Ag3 Ge1 (Pmmn)
functional: r²SCAN
formation energy per atom: 0.13 eV atom⁻¹

La1 O5 Tc1 (P4/nmm)
functional: r²SCAN
formation energy per atom: -2.30 eV atom⁻¹